Simulation summary

Formula; Symmetry; Case; Method; Remark; Result
V3Ti; Cmcm; -; DFT (r2SCAN); -; "lattice parameter along the a axis 6.170 Å; unit cell dimension b 8.727 Å; lattice constant c 4.229 Å; calculated density 5.854 g/cm³; average nearest-neighbor distance 2.562 Å; shortest interatomic distance d_min 2.528 Å"
MoCoGe4; Pmc21; neutral Mo vacancy, 24-atom cell; DFT (r2SCAN); -; DOS within ~0.4 eV of EF 0.407 states/eV per atom
FeV11; C2/m; neutral vanadium vacancy defect (site 4 of 5), 24-atom supercell; hybrid DFT (HSE06); -; DOS within ~0.4 eV of EF 1.021 states/eV per atom
AlY; Cmcm; -; rev-vdW-DF2; -; "DOS within ~0.2 eV of EF 1.172 states/eV per atom; average electron speed at the Fermi level 2.703 10⁵ m/s"
K4RbCsBr6; C2/m; -; hybrid DFT (HSE06); -; computed band gap 5.5 eV
InCr2S4; I41/amd; Sn at the Cr position, 1 out of 8; DFT (r2SCAN); -; "DOS within ~0.4 eV of EF 0.352 states/eV per atom; spin polarization ratio near the Fermi energy 68.67 %; net spin magnetic moment per cell 23.18 Bohr magnetons; largest on-site spin moment 3.267 Bohr magnetons"
iridium monoboride (IrB); Pnma; (010) surface plane, film 5.7 angstroms in thickness; DFT-PBEsol; -; work function Φ 5.2 eV
Ba2SeTe; Pmmn; Cl substituting for Se, 1 in 8; DFT-PBEsol; doubtful; substitution energy E_sub -0.2 eV
AlCd2LiSe4; I-4; Pb at the Al position, 1 out of 5; DFT-PBEsol; -; "net spin magnetic moment per cell 0.926 Bohr magnetons; largest on-site spin moment 0.120 Bohr magnetons"
CuAu2Sc3; P4/mmm; -; rev-vdW-DF2; -; DOS within ~0.2 eV of EF 0.767 states/eV per atom
Mo3TiS7Se; Pm; Cl at the S position (site 6 of 7), 1 out of 28; MACE-MPA-0 (machine-learned potential); doubtful: it includes the strain energy of another functional's geometry; substitution energy E_sub -0.7 eV
AuMg2Ba; Cmcm; (001) surface plane, film 16.8 angstroms in thickness; DFT (r2SCAN); -; DOS within ~0.2 eV of EF 0.527 states/eV per atom
Zn2CuPt2Ti2Mg; P-4m2; neutral Zn-on-Ti antisite, 32-atom supercell; DFT (r2SCAN); -; DOS within ~0.4 eV of EF 0.519 states/eV per atom
WTa2; P-3m1; (11-20) surface plane, film 9.1 angstroms in thickness; HISS; -; work function Φ 5.0 eV
HgTlLiTe2; C2/m; (001) surface plane, film 9.1 angstroms in thickness; rev-vdW-DF2; doubtful: it includes the strain energy of another functional's geometry; surface energy σ 0.2 J m⁻²
RbScS2; R-3m; (11-20) surface, 9.5 Å film; TASK; -; computed min. direct gap 2.595 eV
CoAsTe; P213; -; MACE-MPA-0 (machine-learned potential); -; formation enthalpy -0.2 eV atom⁻¹
ZrVTe4; P2/m; -; r2SCAN+D3(BJ); -; "spin polarization ratio near the Fermi energy 44.25 %; largest on-site spin moment 1.833 Bohr magnetons"
ZrHfS2Se2; C2/m; ultrathin sheet, 3L; rVV10; -; cleavage energy Ecl 0.4 J m⁻²
AlIrO4; Cmmm; -; hybrid DFT (HSE06); -; computed band gap 0.0 eV
double perovskite MnCoY2O6; -; (010) surface plane, film 5.6 angstroms in thickness; r2SCAN+rVV10; -; net magnetic moment μ 0.6 μB/atom
Cu2Ni2Ru; R-3m; (11-20) surface plane, film 7.7 angstroms in thickness; DFT-PBEsol; -; work function Φ 4.6 eV
Fe5Ta4Sc; P4/mmm; (101) surface plane, film 8.9 angstroms in thickness; HISS; -; computed band gap 0.0 eV
CuSiF6; P-1; neutral F interstitial, 32-atom cell; DFT (r2SCAN); doubtful; net spin magnetic moment per cell 5 Bohr magnetons